DFT results

1. gaseous MoOBr4, name: tetrabromooxomolybdenum: binary-encounter-Bethe (BEB) theory on Hartree-Fock orbitals with an ωB97M-V threshold (remark: not checked against measurements; Hartree-Fock's electronic state may differ from DFT's) peak total electron-impact ionisation cross-section 19.6 Å², incident electron energy at maximum ionization cross section 68 eV
2. gaseous MoOCl2, name: dichlorooxomolybdenum: binary-encounter-Bethe (BEB) theory on Hartree-Fock orbitals with an ωB97M-V threshold (remark: not checked against measurements; Hartree-Fock's electronic state may differ from DFT's) peak total electron-impact ionisation cross-section 11.0 Å², incident electron energy at maximum ionization cross section 78 eV